First-principles data

unimolecular decomposition of PtF₅(g) to PtF₄(g) and F(g) by ωB97M-V//ωB97X-D3(BJ) (remark: not checked against measurements) => bond dissociation energy at 0 K 1.27 eV